First-principles data

formula, space group, system, functional, remark, result
reaction Ru(CH2CHCHCH2)(PhEt)* + O* → Ru(CH2CHCHCH)(PhEt)* + OH* on Ru(0001) precovered with 5.0 O per nm², -, "1.59 nm² cell, PhEt: ethylbenzene", RPBE//rev-vdW-DF2, the clean surface's cell may differ in width, "coverage-induced shift of the transition-state energy from its clean-surface value, both relative to the gas phase 1.02 eV"
quartz (SiO2), #154, "Cu_{i}-Sn_{Si} associate, charge 0, spin 1/2, about C1 symmetry, nucleus: Sn with 4 O at 1.96 to 2.11 Å, part of the defect and with the most spin", HSE, this charge is never the stable one; the isotropic part lacks core polarization, isotropic component of the tin-119 hyperfine tensor -15468 MHz; anisotropic ¹¹⁹Sn hyperfine coupling constant b (A∥ = a + 2b) -208 MHz
BN, -, "primary knock-on boron atom, h-BN structure, bonded to 3 N, 192-atom cell, 0 K, r2SCAN+rVV10 lattice parameters, PKA direction [-1 0.31 0.69 0.57] in four-index notation, 47° off-bond, 0.8 Å impact parameter on the N atom 4.0 Å ahead, individual trajectory, recoil energy 42.8 eV", PBEsol on r²SCAN geometries, "not checked against measurements; run without spin, though a magnetic state lies lower", stored energy E_stored of the displacement damage after structural relaxation 17.31 eV
clean Si(100)-p(2×2) buckled-dimer surface after addition of 5.1 Br atoms per nm², -, "recoil ejection of SiBr from the surface, 17.2 eV center-of-mass recoil of SiBr along the outward normal, with its Si atom 2.10 Å below the highest atom and 3 Si-Si bonds to the substrate, cell area 1.18 nm², T = 0 K, one trajectory", r²SCAN molecular dynamics, -, sum of the sphere-projected local magnetic moments on the SiBr at 9.43 fs 0.00 μB; sum of the sphere-projected local magnetic moments on the SiBr at 19.32 fs 0.00 μB; sum of the sphere-projected local magnetic moments on the SiBr at 29.53 fs 0.00 μB; sum of the sphere-projected local magnetic moments on the SiBr at 40.14 fs 0.26 μB; sum of the sphere-projected local magnetic moments on the SiBr at 53.14 fs 0.18 μB; sum of the sphere-projected local magnetic moments on the SiBr at 64.96 fs 0.20 μB
"sphalerite-type ZnS(110) with a 2:1 mix of molecular and dissociated (SH + H) H2S, totaling one molecule per surface Zn", -, "band of the scissor of SH2 bonded to Zn (3 modes per cell) at the reacting site before the step S-H* + SiMe3(NMe2) → S-SiMe3* + HNMe2, computational cell 1.2 nm² in area", GGA-PBEsol, not checked against measurements, out-of-plane IR intensity per cell 4.6 km/mol
(0001) surface of β-Si3N4 covered by 6.0 NH2 and 6.0 NH per nm², -, "reaction N-H* + SbCl3 → N-SbCl2* + HCl (first ligand exchange), slab model with a 1.50 nm² lateral cell", RPBE//r²SCAN+rVV10, r2SCAN+rVV10 missed its lab check on barriers; a higher saddle may lie on the way; no saddle was found, energy barrier measured from the adsorbed state 1.27 eV
N2O adsorbed on Rh(111) precovered with 9.9 O per nm², -, 1.01 nm² cell, rev-vdW-DF2, the search may have missed a lower arrangement of the layer, intramolecular N–N bond length of the adsorbed species 1.14 Å; adsorbate N–O bond length 1.19 Å
the gas-phase silylation MoF5 + SiHCl3 → Mo(SiCl3)F4 + HF, -, -, PW6B95-D3(BJ)//ωB97X-D3(BJ) (ωB97X-V for some structures), not checked against measurements, "enthalpy of activation at 298 K (doublet pathway, from separated reactants) 141.3 kJ/mol"
gaseous Ta(C2H5)(CH3)3Cl, -, -, ωB97X-D3(BJ), -, dipole moment μ 1.81 D
bare Cu(110) surface, -, "ordered monolayer of the carboxylic acid C7H6O2 (R-COOH → RCOO* + ½ H2, R = phenyl)", rev-vdW-DF2, this kind of calculation missed its lab check, "packing density with the lowest energy per molecule among 3.19, 3.72 and 4.46 4.46 molecules/nm²"
the reaction CH3CHC* → CH2CHC* + H* on Ir(100), -, -, harmonic transition-state theory on rev-vdW-DF2, this method missed its lab check on barriers, base-10 logarithm of the forward reaction rate constant in s⁻¹ at 200 °C 6.8; base-10 logarithm of the forward reaction rate constant in s⁻¹ at 300 °C 7.7; base-10 logarithm of the forward reaction rate constant in s⁻¹ at 400 °C 8.4; log10 of the reverse reaction rate per site in s⁻¹ at unit coverages and 300 °C 5.3
gas-phase protolysis Nb(N(CH3)2)5 + CH3CH(CH3)OH → Nb(CH3CH(CH3)O)(N(CH3)2)4 + HN(CH3)2, -, -, ωB97X-D3(BJ), -, "d(Nb-N) for the reacting bond of reactant 1 2.03 Å; Mayer bond index for the Nb-N bond that reacts in the first reactant 0.93; Hirshfeld atomic charge on niobium in reactant 1 0.85 e; length of the reacting H–O bond in the second reactant 0.96 Å; H-O Mayer BO (reacting bond, reactant 2) 0.98"
bare TiN(100), -, "ordered monolayer of the sulfonic acid C6H6O3S (R-SO3H → RSO3* + ½ H2, R = phenyl), 3.2 molecules per nm², 2 per cell", rev-vdW-DF2, this kind of calculation missed its lab check; such changes were mostly too negative, Φ_coated − Φ_uncoated 0.50 eV
Sn–O bond cleavage in Sn(CH3)2(OH)-OSn(OH)2CH3 (tin-oxo photoresist cluster model) by HF in aqueous solution, -, "pathway with the entering group first bound to the metal, at 1 M etchant with 3 more explicit waters", PBE0-D3(BJ)/SMD//B3LYP-D4, "this method missed its lab check; no saddle was found, so a constrained structure stands in for it; includes the metal's uptake of water; the metal may hold too few waters; forms with a further bridge, which can be much lower, were left out", "Gibbs energy of the third transition state relative to the separated reactants (Sn-O forms and Sn-O breaks, 25 °C) 2.9 kJ/mol"
La2O3, #164, "A-type structure, uniaxial tension along [2-1-10], all other stress components relaxed", r²SCAN, past the first instability in r2SCAN, true stress in tension at 22.5% strain 15.2 GPa; true stress in tension at 25% strain 15.9 GPa; true stress in tension at 27.5% strain 15.5 GPa
amorphous oxide with a metal composition of In:Ga:Zn = 1:3:2, -, "9 O atoms (those within 4 Å of the defect) at an O vacancy (charge +2; the missing O was bonded to 1 In and 2 Ga; nearest metals Ga at 2.4 Å, In at 2.5 Å, Ga at 2.5 Å, Zn at 2.9 Å and Zn at 3.3 Å)", r²SCAN, "not checked against measurements; a learned potential made the glass; without the cell's charged background, about 0.2 eV higher per unit of positive charge", average initial-state O 1s BE shift vs. the same atoms in the defect-free cell 0.12 eV
N vacancy near the interface of SiO2 on the polar faces of GaN, -, "at a depth of 5.9 Å in GaN, measured from interface 2 between its N face (000-1) and SiO2", HSE, one site in one model; shallow levels aren't counted, charge state with minimum formation energy at the GaN VBM 3 e; stable defect charge state at E_F = E_C of GaN -1 e
ordered Mg0.75Cd0.25Te, #215, "Mn_{Mg} defect, atomically ordered alloy, growth limit most favourable to defect formation, manganese and magnesium chemical potentials of -1.17 and -1.96 eV, respectively, measured from the elements", r²SCAN+rVV10 with HSE06 band edges, not checked against measurements, E_form at the VBM (q = 0) 0.10 eV; E_form at the VBM (q = -1) 3.44 eV; defect formation energy E^f for a mid-gap Fermi level 0.10 eV
WSi2, #139, "Ga_{W} defect, Δμ_i ≤ 0 and vacancy E_f ≥ 0 as the only bounds on the rich limits, no limits from other compounds", PBEsol on r²SCAN geometries, not checked against measurements; may not be converged with the cell's size, dissolution energy of Ga from bulk Ga (W-rich) 4.29 eV; dissolution energy of Ga from bulk Ga (Si-rich) 2.95 eV
the reaction Ni(tmeda)Cl2* → Ni(CH3N(CH3)CH2CHN(CH3)CH3)Cl2* + H* on Al/Ni-terminated NiAl(110) precovered with 5.5 C2H5 per nm², -, "1.64 nm² cell, tmeda: tetramethylethylenediamine", harmonic transition-state theory on RPBE//rev-vdW-DF2, "the layer has a lower arrangement that the search missed; the layer rearranges into a higher form than its reference, and a lower one may exist; the search may have missed a lower arrangement of the layer; the barrier may be too low, as DFT didn't follow the whole path; only an estimate, as no saddle converged; may be too fast, as any rise to the separated fragments isn't counted; may be bound too weakly, as this method favours another spin; the reactant is unbound in this method, so this means little", base-10 logarithm of the forward reaction rate constant in s⁻¹ at 200 °C -11.5; base-10 logarithm of the forward reaction rate constant in s⁻¹ at 300 °C -6.9; base-10 logarithm of the forward reaction rate constant in s⁻¹ at 400 °C -3.7
entrance-channel complex of the gas-phase Zr(CH3O)3Cl + CH3OH → Zr(CH3O)4 + HCl protolysis, -, multiplicity = 1, PBE0-D3(BJ)//ωB97X-D3(BJ), not checked against measurements, enthalpy change from the free reactants at 298 K -49.9 kJ/mol
indium interstitial close to the amorphous HfO2/amorphous In3GaZn2O8 interface, -, "0.5 Å past interface 1 into the amorphous HfO2, for q = +3 bound to 5 O, for q = +1 bound to 5 O + 1 Zn", HSE, one site in one model; the defect moves or rebonds away from this site; this method missed its lab check, "one third of the trace of the 67Zn hyperfine tensor A, atom with the most spin, charge state +2 334.9 MHz"
Ge–Si oxidation reaction between ClO⁻ and the Ge(SiH3)3–SiH3 molecular cluster model of SiGe in aqueous solution, -, "3 extra explicit H2O, [etchant] = 1 M, one-step oxidation, not the lowest path found", ωB97M-V/SMD//B3LYP-D4, "this method missed its lab check; only the oxidant's O transfer was searched, and its Cl transfer may be much faster; ωB97M-V's barriers for Ge and SiGe are far above those from measured etch rates", Gibbs energy of activation at 25 °C taken as the largest increase from the reactants or any preceding minimum 54.1 kJ/mol
N on O's site in amorphous Ga-Zn oxide (Ga:Zn = 1:1), -, -, r²SCAN, "a learned potential made the glass; not checked against measurements, and a related check on crystals missed", "width (standard deviation) of the distribution over sites of V_O filling energies (from half a molecule of N2, charge going from 0 to -1, E_F = E_CBM) 0.56 eV; width (standard deviation) of the distribution over sites of V_O filling energies (from half a molecule of N2, charge going from +2 to -1, E_F = E_CBM) 0.76 eV"
zinc-blende GaAs, -, "B_{Ga} defect, charge-neutral", HSE06 (partly with r²SCAN force constants) + T-matrix, not checked against measurements, "lowest resonance frequency of phonon scattering from scattering phase shifts, sharp and broad resonances alike 3.8 THz"
amorphous oxide with a metal composition of In:Ga:Zn = 2:3:1, -, "In atom (with a share of the trapped electrons; neighbours O at 2.12, 2.19, 2.23 and 2.45 Å; nearest metal In at 2.75 Å; 2.91 Å from the defect) at interstitial H (charge -1; as a hydroxyl; nearest metals Ga at 2.5 Å, In at 2.7 Å, Ga at 2.9 Å, In at 2.9 Å and Ga at 3.1 Å)", r²SCAN, "a learned potential made the glass; metals trap two of the electrons, and in HSE06 such forms are almost never as stable as charge +1", increase in s-electron count within the atomic sphere relative to the same atom without the defect 0.13
Ir at the Σ13 (510)[001] symmetric tilt grain boundary in bcc Mo, -, 0.76 nm² per solute atom, GGA-PBEsol, only its sign in r2SCAN was checked against measurements, "ΔW_sep per solute atom (Rice-Wang), solute at the most stable site of either fracture surface, negative for embrittlement -0.48 eV"
a-InZnO (In:Zn = 1:3), -, O atom (of those within 4 Å) whose 1s level changes most at an O vacancy holding two H (charge 0), LAK on r²SCAN geometries, such values missed their lab check; a learned potential made the glass; some sites include a lasting rearrangement of the glass, "mean magnitude of the ¹⁷O quadrupolar coupling constant C_Q over 7 sites 3.55 MHz; lower end of the range of ¹⁷O C_Q magnitudes across 7 sites 1.03 MHz; ¹⁷O NMR quadrupolar coupling magnitude abs(C_Q), highest of 7 sites 4.88 MHz; 1σ width of the distribution of oxygen-17 quadrupolar coupling (C_Q) magnitudes over 7 sites 1.37 MHz"
monoclinic HfO2, #14, "H_{i}-Y_{Hf} associate, M_tot = 1 μ_B at q = -1, M_tot = 0 μ_B at q = -2, metastable state at q = -2", HSE, one charge is never the lowest (negative U); the pair isn't bound at some charges; one charge would lose its carrier to a band; the host also self-traps holes; such energies were too low in their lab check, vertical photoluminescence energy for hole capture at charge -2 4.97 eV
isolated Pd adatom on Ti(0001), -, not reacted with the substrate, GGA-PBEsol, the same calculation in r2SCAN+rVV10 missed its lab check; the program warned about an electronic state; the slab's magnetism may be an artefact, energy released on adsorbing a free atom from vacuum (positive if exothermic) 5.44 eV
RuSi, #221, "Ca diffusing by the vacancy mechanism, substitutional on the Ru site, paired with V_Ru", PBEsol on r²SCAN geometries, not checked against measurements; an upper bound; activation energies built on it missed their lab check, "E_m (3D) 3.58 eV; highest transition-state energy among the impurity hops, referenced to the ground-state impurity–vacancy complex 1.75 eV"
gas-phase reaction PtCl2 → PtCl + Cl, -, -, a collision-limit estimate on CCSD(T)//PBE0-D3(BJ), not checked against measurements; spin-orbit coupling is treated only roughly; the program warned about an electronic state, log10 of an upper bound on the high-pressure rate constant in s⁻¹ at 200 °C -19.6; log10 of an upper bound on the high-pressure rate constant in s⁻¹ at 300 °C -13.2; log10 of an upper bound on the high-pressure rate constant in s⁻¹ at 400 °C -8.7